DFT results

According to r2SCAN, ordered Ga0.6Al0.4As (space group Imm2) has a ΔH_f of -0.5 eV/atom.
According to HSEsol, Cd3 K2 Rb1 Sb3 (space group P-62m) has a ΔH_f of -0.4 eV/atom.
At the r²SCAN+U level, Cd1 Ni2 O4 (space group I41/a) shows a calculated bandgap energy of 0.4 eV.
At the r2SCAN level, Cu3 Na1 S4 Ti1 (space group P-43m) shows a ρ of 3.65 g/cc, a ΔE vs. competing phases of -14 meV atom⁻¹ and a cohesive energy per atom of 4.19 eV/atom.
At the LDA level, Be2 Ni1 Ta2 (space group P4/mbm) shows a volume per atom of 12 Å³ per atom.
At the r2SCAN level, Co1 Ni1 Ti2 (space group P4/mmm) shows a magnetic moment per atom of 0.0 Bohr magnetons per atom.
At the r2SCAN level, CuAl2-type FeGe2 shows a G of 88 GPa and a Young's modulus of 212 GPa.
According to HSE06, Cd2 Ge1 P4 Si1 (space group I-4) has a calculated direct band gap of 2.08 eV.